DFT results

r2SCAN predicts that RbHgAlF6 [P312, trigonal] has a r2SCAN gap without the coupling of 3.86 eV.

r2SCAN predicts that Sr2Pt3Ga4Sn [P-4m2] has a field gradient Vzz (Sr) of 2.87 ×10²¹ V/m², a field gradient's asymmetry (Sr) of 0.55, a quadrupole coupling size (Sr) of 21.1 MHz, a highest NQR line (Sr) of 3.43 MHz, a field gradient Vzz (Sn) of -15.7 ×10²¹ V/m² and a field gradient's asymmetry (Sn) of 0.00.